At the LDA level, I substituting for Te (next to 1 Bi and 5 Sn) in Sn4BiTe5 (I4/m) (1 in 15) shows a density of states within about 0.4 eV of the Fermi energy of 0.436 states/eV per atom.
At the HSE06 level, a (10-10) film of Y3PdAl3Si2 (~12 Å thick, indexed on the ordered crystal's axes) shows a vacuum work function of 2.90 eV.